First-principles data

[AM05] TaMnRh6 [P4/mmm, tetragonal] (remark: doubtful: it includes the strain energy of another functional's geometry): ΔEf = -0.3 eV per atom
[DFT-LDA] YMoN3 [Pmc21, orthorhombic] (remark: doubtful: it includes the strain energy of another functional's geometry): ΔEf = -1.2 eV per atom
[PET-MAD-S 1.6 (machine-learned potential)] Cd5SSe4 [I-4m2, tetragonal]: ΔEf = -0.8 eV per atom
[MACE-MPA-0 (machine-learned potential)] Ge2SSe [P21/c, monoclinic], sheet, 1L (remark: doubtful: it includes the strain energy of another functional's geometry): ΔEf = -0.2 eV per atom
[PET-MAD-S 1.6 (machine-learned potential)] KNa2YBr6 [R3, rhombohedral]: ΔEf = -2.1 eV per atom
[DFT (PBEsol)] LaIr2PdAl4 [R-3m, rhombohedral]: ΔEf = -0.8 eV per atom
[DFT (r2SCAN)] HfZr2Ru3 [P-3m1, trigonal]: ΔEf = -0.8 eV per atom
[DFT (PBEsol)] La2GaSi3 [Fmmm, orthorhombic]: ΔEf = -0.7 eV per atom
[DFT (PBEsol)] FeCo2Ni [P3m1, trigonal] (remark: doubtful): ΔEf = 0.0 eV per atom
[MACE-MPA-0 (machine-learned potential)] Rb8K4As3P [Imm2, orthorhombic]: ΔEf = -0.3 eV per atom
[DFT (r2SCAN)] Ag4Cu2Ni3 [Cm, monoclinic]: ΔEf = 0.2 eV per atom
[DFT (PBEsol)] thortveitite-type cobalt pyroarsenate (remark: doubtful: it relaxed to a cell whose proportions differ from the given one's by over 8%): ΔEf = -1.0 eV per atom